We ran DFT-r2SCAN on ZnCu₂Hf₂ (P4/mbm, tetragonal) and found that its electrons per atom (filled shells, Hf 5d) is 3.3, its band centre from the Fermi level (filled shells, Hf 5d) is -2.22 eV, its electrons per atom (filled shells, Cu 3d) is 9.6, its band centre from the Fermi level (filled shells, Cu 3d) is -3.88 eV, its electrons per atom (filled shells, Zn 3d) is 9.9 and its band centre from the Fermi level (filled shells, Zn 3d) is -7.04 eV.

We ran DFT-r2SCAN on In₂MgLa₂ (P4/mbm, tetragonal) and found that its volume is 31 Å³/atom.

We ran DFT-r2SCAN on TaBiCa₂O₆ (P2₁/m, monoclinic) and found that its electron mass (at 8° from c) is 0.61 m_e, its electron mass (at 8° from the normal to the bc plane) is 0.73 m_e and its electron mass (along b) is 1.2 m_e.

We ran r²SCAN+rVV10 on La₂SbP (R3̄m, rhombohedral) and found that its interband ε2 (0.5 eV) is 8.8, its interband ε2 (0.75 eV) is 12, its interband ε2 (1 eV) is 11, its interband ε2 (1.25 eV) is 11, its interband ε2 (1.5 eV) is 10 and its interband ε2 (2 eV) is 7.6.

We ran DFT-r2SCAN on ZnNb₅ (Cmmm, orthorhombic) and found that its nearest neighbours (Nb–Nb) is 2.76 Å and its nearest neighbours (Nb–Zn) is 2.83 Å.

When Sc6Au5 (Immm) is calculated with DFT-r2SCAN, the electrons per atom (filled shells, Sc 3d) is 1.8, the band centre from the Fermi level (filled shells, Sc 3d) is -2.23 eV, the electrons per atom (filled shells, Au 5d) is 9.6 and the band centre from the Fermi level (filled shells, Au 5d) is -5.35 eV.

When Mn₂ZrC₂ (P3̄m1, trigonal) is calculated with DFT-r2SCAN, the reflectance (450 nm) is 47 %, the reflectance (550 nm) is 48 %, the reflectance (633 nm) is 52 % and the reflectance (650 nm) is 53 %.

We ran DFT-r2SCAN on PdCuTeO₆ (C2/c, monoclinic) and found that its elastic constant (C11) is 279 GPa, its elastic constant (C12) is 119 GPa, its elastic constant (C13) is 81.0 GPa, its elastic constant (C22) is 324 GPa, its elastic constant (C23) is 78.1 GPa and its elastic constant (C33) is 172 GPa.

We ran r²SCAN+rVV10 shifted to the HSE06 gap on AcFrPo₂ (R3̄m, rhombohedral) and found that its refractive index at long wavelengths is 2.50, its electronic permittivity is 6.26, its refractive index at 589 nm is 2.87, its birefringence at long wavelengths is 0.087, its birefringence at 589 nm is 0.182 and its onset of direct absorption at 1 per μm is 2.43 eV.

When Zr3Pd3Zn2 (P63/mcm) is calculated with DFT-r2SCAN, the nearest neighbours (Zn–Zn) is 2.62 Å and the nearest neighbours (Zr–Pd) is 2.74 Å.

When Y5MgAl3 (P63/mcm) is calculated with DFT-r2SCAN, the plasma frequency is 2.17 eV, the rms Fermi velocity is 2.44 ×10⁵ m/s, the resistivity times mean free path is 27.7 ×10⁻¹⁶ Ω m², the lowest plasma frequency is 1.81 eV, the highest plasma frequency is 2.75 eV and the resistivity times mean free path along best axis is 19.3 ×10⁻¹⁶ Ω m².

We ran DFT-r2SCAN on IrSc₃Si₃ (Pnma, orthorhombic) and found that its volume is 17 Å³/atom.